Calculated properties

polar Pca2₁ phase of HfO2 with 3.12 cat.% Y and H on 1.56% of anion sites, stress-free, one quasi-random Hf31YO63H cell, single domain, axis 1 the long one and 3 along the polarization as counted from fluorite
functional: LDA
remark: not checked against measurements
piezoelectric constant d33: -2.5 pm/V
piezoelectric constant d31: -1.3 pm/V
piezoelectric constant d32: -1.9 pm/V
piezoelectric constant d15: -1.4 pm/V
piezoelectric constant d24: 7.3 pm/V
piezoelectric constant d33,f of a clamped film (along c): -3.63 pm/V